* melt-quenched amorphous 35.3Al<sub>2</sub>O<sub>3</sub>·52.9SiO<sub>2</sub>·11.8P<sub>2</sub>O<sub>5</sub>: r²SCAN with HSE06's shift (remark: a learned potential made the glass) theoretical Tauc gap 6.589 eV, refractive index at 633 nm 1.524
* melt-quenched amorphous Ge<sub>37</sub>Te<sub>38</sub>Se<sub>25</sub>: r²SCAN with HSE06's shift (remark: a learned potential made the glass; this method failed a lab check: Tauc gap, between like materials) theoretical Tauc gap 0.786 eV
* amorphous Al62Y21Hf17 oxide: r²SCAN with HSE06's shift (remark: a learned potential made the glass) theoretical Tauc gap 5.769 eV, refractive index at 633 nm 1.824
* melt-quenched amorphous 81.3Ta<sub>2</sub>O<sub>5</sub>·13.1TiO<sub>2</sub>·5.6Ga<sub>2</sub>O<sub>3</sub>: r²SCAN with HSE06's shift (remark: a learned potential made the glass) theoretical Tauc gap 4.635 eV, refractive index at 633 nm 2.062
* melt-quenched amorphous 77.5HfO<sub>2</sub>·9.6Y<sub>2</sub>O<sub>3</sub>·10.1SiO<sub>2</sub>·2.8Al<sub>2</sub>O<sub>3</sub>: r²SCAN with HSE06's shift (remark: a learned potential made the glass) theoretical Tauc gap 5.618 eV, refractive index at 633 nm 2.017
* melt-quenched amorphous 75HfO<sub>2</sub>·13.8La<sub>2</sub>O<sub>3</sub>·11.2Sc<sub>2</sub>O<sub>3</sub>: r²SCAN with HSE06's shift (remark: a learned potential made the glass) theoretical Tauc gap 5.540 eV, refractive index at 633 nm 2.076
* amorphous Hf90Sr10 oxynitride with 17% N: r²SCAN with HSE06's shift (remark: a learned potential made the glass) theoretical Tauc gap 4.154 eV, refractive index at 633 nm 2.168
* melt-quenched amorphous As<sub>33</sub>Sb<sub>26</sub>Se<sub>41</sub>: r²SCAN with HSE06's shift (remark: a learned potential made the glass; this method failed a lab check: Tauc gap, between like materials) theoretical Tauc gap 0.971 eV
* melt-quenched amorphous Ga<sub>24</sub>Ge<sub>31</sub>Sb<sub>10</sub>Te<sub>35</sub>: r²SCAN with HSE06's shift (remark: a learned potential made the glass; this method failed a lab check: Tauc gap, between like materials) theoretical Tauc gap 0.514 eV
* melt-quenched amorphous 89.5ZrO<sub>2</sub>·10.5Ta<sub>2</sub>O<sub>5</sub>: r²SCAN with HSE06's shift (remark: a learned potential made the glass) theoretical Tauc gap 4.906 eV, refractive index at 633 nm 2.199
* melt-quenched amorphous 72.6ZrO<sub>2</sub>·21La<sub>2</sub>O<sub>3</sub>·6.4Y<sub>2</sub>O<sub>3</sub>: r²SCAN with HSE06's shift (remark: a learned potential made the glass) theoretical Tauc gap 5.228 eV, refractive index at 633 nm 2.116
* melt-quenched amorphous 46.6ZrO<sub>2</sub>·22.7Ta<sub>2</sub>O<sub>5</sub>·30.7TiO<sub>2</sub>: r²SCAN with HSE06's shift (remark: a learned potential made the glass) theoretical Tauc gap 4.396 eV, refractive index at 633 nm 2.214
* amorphous Sn55Mg29In16 oxide: r²SCAN with HSE06's shift (remark: a learned potential made the glass) theoretical Tauc gap 2.625 eV, refractive index at 633 nm 1.988
* melt-quenched amorphous Sb<sub>55</sub>Te<sub>17</sub>Se<sub>11</sub>S<sub>17</sub>: r²SCAN with HSE06's shift (remark: a learned potential made the glass; this method failed a lab check: Tauc gap, between like materials) theoretical Tauc gap 0.597 eV
* melt-quenched amorphous Si<sub>0.95</sub>Al<sub>0.05</sub>O<sub>0.79</sub>N<sub>0.79</sub>: r²SCAN with HSE06's shift (remark: a learned potential made the glass) theoretical Tauc gap 5.062 eV, refractive index at 633 nm 1.773
* melt-quenched amorphous (Al<sub>2</sub>O<sub>3</sub>)<sub>0.79</sub>(Y<sub>2</sub>O<sub>3</sub>)<sub>0.21</sub>: r²SCAN with HSE06's shift (remark: a learned potential made the glass) theoretical Tauc gap 5.801 eV, refractive index at 633 nm 1.737
* melt-quenched amorphous 60.3HfO<sub>2</sub>·27.9SrO·11.7Nb<sub>2</sub>O<sub>5</sub>: r²SCAN with HSE06's shift (remark: a learned potential made the glass) theoretical Tauc gap 4.748 eV, refractive index at 633 nm 1.991
* melt-quenched amorphous 55GeO<sub>2</sub>·45TiO<sub>2</sub>: r²SCAN with HSE06's shift (remark: a learned potential made the glass) theoretical Tauc gap 4.303 eV, refractive index at 633 nm 1.945
* melt-quenched amorphous Ge<sub>22</sub>Si<sub>25</sub>Sb<sub>22</sub>Te<sub>31</sub>: r²SCAN with HSE06's shift (remark: a learned potential made the glass; this method failed a lab check: Tauc gap, between like materials) theoretical Tauc gap 0.503 eV
* melt-quenched amorphous 73.9Ta<sub>2</sub>O<sub>5</sub>·26.1WO<sub>3</sub>: r²SCAN with HSE06's shift (remark: a learned potential made the glass) theoretical Tauc gap 4.263 eV, refractive index at 633 nm 2.059
* melt-quenched amorphous 34.3Al<sub>2</sub>O<sub>3</sub>·27.7SrO·26.3HfO<sub>2</sub>·11.7La<sub>2</sub>O<sub>3</sub>: r²SCAN with HSE06's shift (remark: a learned potential made the glass) theoretical Tauc gap 5.760 eV, refractive index at 633 nm 1.834
* melt-quenched amorphous 54.2SiO<sub>2</sub>·32.8BaO·13Nb<sub>2</sub>O<sub>5</sub>: r²SCAN with HSE06's shift (remark: a learned potential made the glass) theoretical Tauc gap 4.726 eV, refractive index at 633 nm 1.721
* melt-quenched amorphous 44B<sub>2</sub>O<sub>3</sub>·26.6Al<sub>2</sub>O<sub>3</sub>·12.8P<sub>2</sub>O<sub>5</sub>·16.5SiO<sub>2</sub>: r²SCAN with HSE06's shift (remark: a learned potential made the glass) theoretical Tauc gap 7.391 eV, refractive index at 633 nm 1.492
* melt-quenched amorphous Hf<sub>0.61</sub>Zr<sub>0.3</sub>Sc<sub>0.09</sub>O<sub>1.471</sub>N<sub>0.323</sub>: r²SCAN with HSE06's shift (remark: a learned potential made the glass) theoretical Tauc gap 3.802 eV, refractive index at 633 nm 2.277
* melt-quenched amorphous Ge<sub>38</sub>Te<sub>24</sub>S<sub>38</sub>: r²SCAN with HSE06's shift (remark: a learned potential made the glass; this method failed a lab check: Tauc gap, between like materials) theoretical Tauc gap 0.968 eV
* amorphous Ge40S34Se26: r²SCAN with HSE06's shift (remark: a learned potential made the glass; this method failed a lab check: Tauc gap, between like materials) theoretical Tauc gap 1.597 eV
* melt-quenched amorphous 72.6HfO<sub>2</sub>·27.4Nb<sub>2</sub>O<sub>5</sub>: r²SCAN with HSE06's shift (remark: a learned potential made the glass) theoretical Tauc gap 4.295 eV, refractive index at 633 nm 2.150
* melt-quenched amorphous As<sub>45</sub>Te<sub>29</sub>Se<sub>26</sub>: r²SCAN with HSE06's shift (remark: a learned potential made the glass; this method failed a lab check: Tauc gap, between like materials) theoretical Tauc gap 1.000 eV
* melt-quenched amorphous Sb<sub>38</sub>Te<sub>62</sub>: r²SCAN with HSE06's shift (remark: a learned potential made the glass; this method failed a lab check: Tauc gap, between like materials) theoretical Tauc gap 0.630 eV
* melt-quenched amorphous 75.4Ta<sub>2</sub>O<sub>5</sub>·24.6GeO<sub>2</sub>: r²SCAN with HSE06's shift (remark: a learned potential made the glass) theoretical Tauc gap 4.768 eV, refractive index at 633 nm 2.015
* melt-quenched amorphous 46.2SiO<sub>2</sub>·18.3La<sub>2</sub>O<sub>3</sub>·35.5ZrO<sub>2</sub>: r²SCAN with HSE06's shift (remark: a learned potential made the glass) theoretical Tauc gap 5.579 eV, refractive index at 633 nm 1.887
* melt-quenched amorphous 34.2Ta<sub>2</sub>O<sub>5</sub>·38.9MgO·16.1SiO<sub>2</sub>·10.7HfO<sub>2</sub>: r²SCAN with HSE06's shift (remark: a learned potential made the glass) theoretical Tauc gap 4.913 eV, refractive index at 633 nm 1.935